Simulation summary

At the an estimate of Ce³⁺'s light (r2SCAN+U ΔSCF and a learned potential's force constants) level, Gd3BiO4Br4 (Amm2) shows an estimated ΔE_Stokes(Ce³⁺) of 0.23 eV and a predicted full width at half maximum of each of the two Ce³⁺ emission sub-bands at 300 K of 194 meV.